We ran DFT (PBEsol) on PdMnSbBi (space group P3m1) (-0.75% biaxial strain in the (0001) plane) and found that its net spin moment is 0.00 μ_B/atom.